Calculated properties

formula & symmetry & functional & result \\
\hline
Sc6Ni2Si & Immm, No. 71 & r²SCAN & density 3.97 g cm⁻³; ΔE vs. competing phases 39 meV per atom; cohesive energy (E_coh) 4.66 eV atom⁻¹; density of states at the Fermi level 0.68 per eV per atom \\
alpha-DyAl3 & - & r2SCAN, harmonic & lowest optical phonon frequency ω_opt(Γ) in r2SCAN (< 0 if imaginary) 95 1/cm; frequency of the top phonon branch at Γ at the r2SCAN level, ignoring LO-TO splitting 309 1/cm; lowest phonon frequency at cell-doubling wave vectors from r2SCAN (negative values denote imaginary modes) 63 1/cm; largest imaginary phonon frequency (r2SCAN, given as negative, 0 if none) 0 1/cm; maximum phonon energy ħω_max (r²SCAN) 309 1/cm; mean vibrational frequency from the r²SCAN functional 209 1/cm \\